Computed values

* SnMgS$_2$ (110) surface (space group P4/mmm), 11.2 Å film: DFT-PBE average nearest-neighbor distance 2.599 Å, film thickness (nucleus to nucleus) 8.690 Å, shortest interatomic distance d$_{min}$ 2.496 Å
* wulfenite (PbMoO4) (space group I41/a), (001) surface, 12.3 Å film: RPBE E$_{vac}$ − E$_{CBM}$ 4.19 eV